DFT results

With DFT (r2SCAN), we obtain for the hafnium titanium oxide HfTi₃O₈ (P1̄, no. 2) a cohesive energy including spin-orbit coupling of 6.95 eV/atom.

Calculations on the copper tungsten oxide Cu₂WO₄ (P1̄, no. 2) with DFT (r2SCAN) yield a cohesive energy including spin-orbit coupling of 5.30 eV/atom.

With DFT (r2SCAN), we obtain for the lutetium tungsten oxide Lu₂WO₆ (P2/c, no. 13) a cohesive energy including spin-orbit coupling of 6.94 eV/atom.

Calculations on zinc tungstate (C2/c, no. 15) with r²SCAN+rVV10 yield a cohesive energy including spin-orbit coupling of 5.63 eV/atom.

Calculations on weberite-type Y₃TaO₇ (C222₁, no. 20) with DFT (r2SCAN) yield a cohesive energy including spin-orbit coupling of 7.32 eV/atom.

Calculations on hafnium titanate (P1̄, no. 2) with DFT (r2SCAN) yield a cohesive energy including spin-orbit coupling of 7.22 eV/atom.

With DFT (r2SCAN), we obtain for PtS (P42/mmc) a cohesive energy including spin-orbit coupling of 4.56 eV/atom. Experimentally, PtS (P42/mmc) has a cohesive energy of 4.83 eV per atom.

With DFT (r2SCAN), we obtain for tungsten(VI) oxide (Pbcm, no. 57) a cohesive energy including spin-orbit coupling of 6.32 eV/atom. Experiment gives WO3 (P21/c) a cohesive energy of 6.3217 eV per atom (atomisation enthalpy at 298 K).

With DFT (r2SCAN), we obtain for La2NiIrO6 (P21/c) a cohesive energy including spin-orbit coupling of 5.99 eV/atom.

Calculations on KSbO3-type La₃Ir₃O₁₁ with DFT (r2SCAN) yield a cohesive energy including spin-orbit coupling of 5.88 eV/atom.

With DFT (r2SCAN), we obtain for W2O3(PO4)2 (Pnma) a cohesive energy including spin-orbit coupling of 5.85 eV/atom.

Calculations on HZO (Cmmm, no. 65) with DFT (r2SCAN) yield a cohesive energy including spin-orbit coupling of 7.55 eV/atom.

With DFT (r2SCAN), we obtain for ferroelectric lithium tantalate a cohesive energy including spin-orbit coupling of 6.47 eV/atom.